DFT results

ordered Cs0.5Rb0.5Na2BO3 (space group Pmm2, orthorhombic) was studied in PBE, where its relative permittivity ε_r (electronic contribution, averaged over directions) equals 2.725 and its zero-frequency electronic refractive index (directional average) equals 1.651.
MoGeSi (space group I4mm, tetragonal) was studied in PBEsol, where its V/N equals 14 Å³ per atom.
Within r2SCAN, ZnCdSn2As2P2 (space group P1) is found to have a K_0 of 64 GPa.
The (100) surface of WRuO4 (space group Cmmm) (13.5 Å film) was studied in PBEsol, where its surface energy per unit area equals 1.5 J/m².
A sheet of IrAsI (space group P3m1, trigonal) (3 layers) was studied in PBE+D3(BJ), where its average nearest-neighbor distance equals 2.561 Å and its average interlayer spacing equals 5.391 Å.
Within LDA, a (010) slab of ordered Sn0.5Ge0.5S (space group Cm, monoclinic) (7.8 Å film) is found to have a valence band maximum below the vacuum level of 4.8 eV.
Within PBE, MoW2Sn6 (space group C222, orthorhombic) is found to have an E_f of 0.4 eV/atom.
Se(Cl) in CsCl-type potassium chloride (1 in 16) was studied in r2SCAN, where its a equals 3.788 Å, its mean distance between the dopant and its 8 nearest neighbours equals 3.346 Å and its relative change in mean atomic volume equals 1.578 %.